* Cd4Hg3Te7 in C2, S_Te center (site 5 of 7), on 1 of 14 sublattice sites: HSE06 hybrid DFT substitution energy -0.15 eV
* BaLaTe2 in R3m, Sr substituting for Ba, 1 in 7: r2SCAN meta-GGA (remark: doubtful: it includes the strain energy of another functional's geometry) substitution energy 0.32 eV
* TiSiC2 in R3m, Hf_Ti center (site 2 of 2), on 1 of 8 sublattice sites: r2SCAN meta-GGA substitution energy 0.14 eV
* IrGa4Al in I4/mcm, Li_Ga center, on 1 of 16 sublattice sites: GGA-PBEsol (remark: doubtful) substitution energy -0.01 eV
* Ti2Ta2Ge3Si5 in C2, In substituting for Si (next to 4 Ge, 5 Si, 3 Ta and 2 Ti), 1 in 10: HSE06 hybrid DFT (remark: doubtful: it includes the strain energy of another functional's geometry) substitution energy 1.24 eV
* KTlTe2 in I4/mcm, I_Te center, on 1 of 16 sublattice sites: r2SCAN+D4 (remark: doubtful) substitution energy -0.88 eV
* zincblende mercury selenide, Zr_Hg center, on 1 of 16 sublattice sites: MACE-MPA-0 (machine-learned potential) substitution energy -1.55 eV
* TiHf5NbC7 in Cm, N_C center (site 2 of 7), on 1 of 21 sublattice sites: r2SCAN meta-GGA substitution energy -1.99 eV
* Ca2AgAl7 in C222, Zn substituting for Al (site 4 of 5), 1 in 21: DFT-LDA (remark: doubtful: it includes the strain energy of another functional's geometry) substitution energy -0.30 eV
* InGa2AlSe4 in P3m1, Hg_Al center (next to 1 In and 3 Se), on 1 of 6 sublattice sites: rVV10 substitution energy 1.25 eV
* Na5BrI4 in I4/mmm, Se_I center (site 2 of 2), on 1 of 12 sublattice sites: r2SCAN+D4 (remark: doubtful: it includes the strain energy of another functional's geometry) substitution energy 2.51 eV
* Mg2GeO4 in Fd-3m, In substituting for Ge, 1 in 8: r2SCAN meta-GGA substitution energy 3.28 eV
* KN2O2SF5 in P2_1/m, Cl_S center, on 1 of 4 sublattice sites: rVV10 substitution energy 6.80 eV
* H6NC2OCl in P2_1/m, Si_N center, on 1 of 4 sublattice sites: r2SCAN+D3(BJ) substitution energy 3.40 eV
* MnCu2Ga in P4/mmm, Pb_Ga center, on 1 of 8 sublattice sites: GGA-PBEsol substitution energy 1.79 eV
* Ga2AlN2P in P6_3mc, Si_P center, on 1 of 6 sublattice sites: PET-OMat-S (machine-learned potential) substitution energy 1.36 eV